DFT results

* amorphous InGaZnO4 (cooled at 3 K/ps), In atom (bonded to 6 O; 3.56 Å from the defect) at an O vacancy holding one H (charge +1; as H on metal; the missing O was bonded to 1 In, 1 Ga and 2 Zn; nearest metals Ga at 1.9 Å, Zn at 2.1 Å, Zn at 2.5 Å, In at 2.6 Å and Ga at 3.5 Å): LAK on r2SCAN geometries (remark: such values missed their lab check, which had only other elements; a learned potential made the glass) quadrupole coupling C_Q of ¹¹⁵In 94 MHz